{"formula": "In6TeO12", "sg": "#148", "xc": "HSE06 hybrid DFT", "N_v*K* (electrons, HSE06)": 1, "m_e* (HSE06, lightest direction) [m₀]": 0.22, "maximum eigenvalue of the electron effective mass tensor at the HSE06 level [m₀]": 0.24, "assured Fermi surface complexity factor for electrons from HSE06": 1, "assured conduction-band density of states effective mass at the HSE06 level [m₀]": 0.23, "smallest vertical energy difference, up to 5 eV, between the electron band and the next band near the conduction band edge in HSE06 [eV]": 3.86}
{"formula": "Ba2La2O5", "sg": "#62", "xc": "HSE06 hybrid DFT", "N_v*K* (electrons, HSE06)": 1, "m_e* (HSE06, lightest direction) [m₀]": 0.51, "maximum eigenvalue of the electron effective mass tensor at the HSE06 level [m₀]": 0.58, "HSE06 minimum direct CB1–CB2 splitting near the CBM [eV]": 0.24, "assured Fermi surface complexity factor for electrons from HSE06": 1, "assured conduction-band density of states effective mass at the HSE06 level [m₀]": 0.52}
{"formula": "CsSbF6", "sg": "R-3", "xc": "HSE06 hybrid DFT", "N_v*K* (electrons, HSE06)": 0.9, "m_e* (HSE06, lightest direction) [m₀]": 0.869, "maximum eigenvalue of the electron effective mass tensor at the HSE06 level [m₀]": 1.00, "assured Fermi surface complexity factor for electrons from HSE06": 0.9, "assured conduction-band density of states effective mass at the HSE06 level [m₀]": 0.88, "smallest vertical energy difference, up to 5 eV, between the electron band and the next band near the conduction band edge in HSE06 [eV]": 4.87}
{"formula": "zinc telluride", "xc": "HSE06 hybrid DFT", "N_v*K* (electrons, HSE06)": 0.9, "m_e* (HSE06, lightest direction) [m₀]": 0.12, "maximum eigenvalue of the electron effective mass tensor at the HSE06 level [m₀]": 0.12, "HSE06 minimum direct CB1–CB2 splitting near the CBM [eV]": 2.89, "assured Fermi surface complexity factor for electrons from HSE06": 0.9, "assured conduction-band density of states effective mass at the HSE06 level [m₀]": 0.12}
{"formula": "Cu2ZnGeTeS3", "sg": "#8", "xc": "HSE06 hybrid DFT", "N_v*K* (electrons, HSE06)": 1, "m_e* (HSE06, lightest direction) [m₀]": 0.20, "maximum eigenvalue of the electron effective mass tensor at the HSE06 level [m₀]": 0.25, "HSE06 minimum direct CB1–CB2 splitting near the CBM [eV]": 1.22, "assured Fermi surface complexity factor for electrons from HSE06": 0.9, "assured conduction-band density of states effective mass at the HSE06 level [m₀]": 0.19}
{"formula": "CdGa4Sb4Se", "sg": "#160", "xc": "HSE06 hybrid DFT", "N_v*K* (electrons, HSE06)": 0.8, "m_e* (HSE06, lightest direction) [m₀]": 0.05, "maximum eigenvalue of the electron effective mass tensor at the HSE06 level [m₀]": 0.06, "HSE06 minimum direct CB1–CB2 splitting near the CBM [eV]": 0.21, "assured Fermi surface complexity factor for electrons from HSE06": 0.8, "assured conduction-band density of states effective mass at the HSE06 level [m₀]": 0.05}
{"formula": "Tl2SnAs2Se6", "sg": "#147", "xc": "HSE06 hybrid DFT", "N_v*K* (electrons, HSE06)": 1, "m_e* (HSE06, lightest direction) [m₀]": 0.35, "maximum eigenvalue of the electron effective mass tensor at the HSE06 level [m₀]": 0.38, "HSE06 minimum direct CB1–CB2 splitting near the CBM [eV]": 1.15, "assured Fermi surface complexity factor for electrons from HSE06": 1, "assured conduction-band density of states effective mass at the HSE06 level [m₀]": 0.35}
{"formula": "antimony(III) fluoride", "sg": "#40", "xc": "HSE06 hybrid DFT", "N_v*K* (electrons, HSE06)": 5.1, "m_e* (HSE06, lightest direction) [m₀]": 0.969, "maximum eigenvalue of the electron effective mass tensor at the HSE06 level [m₀]": 3.31, "HSE06 minimum direct CB1–CB2 splitting near the CBM [eV]": 0.23, "assured Fermi surface complexity factor for electrons from HSE06": 2.4, "assured conduction-band density of states effective mass at the HSE06 level [m₀]": 2.44}
{"formula": "Ag2BeSiTe4", "sg": "#82", "xc": "HSE06 hybrid DFT", "N_v*K* (electrons, HSE06)": 2.1, "m_e* (HSE06, lightest direction) [m₀]": 0.33, "maximum eigenvalue of the electron effective mass tensor at the HSE06 level [m₀]": 0.41, "HSE06 minimum direct CB1–CB2 splitting near the CBM [eV]": 0.41, "assured Fermi surface complexity factor for electrons from HSE06": 2.1, "assured conduction-band density of states effective mass at the HSE06 level [m₀]": 0.58}
{"formula": "chalcopyrite silver aluminium telluride", "xc": "HSE06 hybrid DFT", "N_v*K* (electrons, HSE06)": 0.9, "m_e* (HSE06, lightest direction) [m₀]": 0.15, "maximum eigenvalue of the electron effective mass tensor at the HSE06 level [m₀]": 0.15, "HSE06 minimum direct CB1–CB2 splitting near the CBM [eV]": 0.46, "assured Fermi surface complexity factor for electrons from HSE06": 0.9, "assured conduction-band density of states effective mass at the HSE06 level [m₀]": 0.15}
{"formula": "LaCuTeS", "sg": "#14", "xc": "HSE06 hybrid DFT", "N_v*K* (electrons, HSE06)": 1.4, "m_e* (HSE06, lightest direction) [m₀]": 0.21, "maximum eigenvalue of the electron effective mass tensor at the HSE06 level [m₀]": 1.65, "HSE06 minimum direct CB1–CB2 splitting near the CBM [eV]": 1.23, "assured Fermi surface complexity factor for electrons from HSE06": 1.4, "assured conduction-band density of states effective mass at the HSE06 level [m₀]": 0.52}
{"formula": "Ag2InGaSe4", "sg": "#82", "xc": "HSE06 hybrid DFT", "N_v*K* (electrons, HSE06)": 0.9, "m_e* (HSE06, lightest direction) [m₀]": 0.11, "maximum eigenvalue of the electron effective mass tensor at the HSE06 level [m₀]": 0.12, "HSE06 minimum direct CB1–CB2 splitting near the CBM [eV]": 2.16, "assured Fermi surface complexity factor for electrons from HSE06": 0.9, "assured conduction-band density of states effective mass at the HSE06 level [m₀]": 0.11}